Formula & Space group & Method & Remark & Result \\
\hline
CaPdF6 & Fm-3m & r2SCAN & without LO-TO splitting & highest zone-center phonon 635 cm-1 \\
BaPdGeSi2 & I4mm & OFR2 & - & volume 20.2 Å³/atom \\